Simulation summary

Formula; Space group; Case; Functional; Remark; Calculated band gap [eV]; experiment
BiSb; -; (11-20) film, about 9 Å thick, with As for the outermost Sb; HSE06@PBE; doubtful: the step to a band edge, which was taken from another method's bands, may not hold here; 0.47; -
orthorhombic tridymite (SiO2); C2221, #20; (1 1 0) slab, 8.8 Å thick; HSE06@PBE; -; 4.52; bulk SiO2 (phase not stated): band gap = 9.0 eV (indirect)
HfNbC2; P4/mmm; (110) surface, 9.1 Å film; DFT (LDA); -; 0.00; -
Ge3Si; Imm2, #44; -; DFT-r2SCAN; -; 0.40; -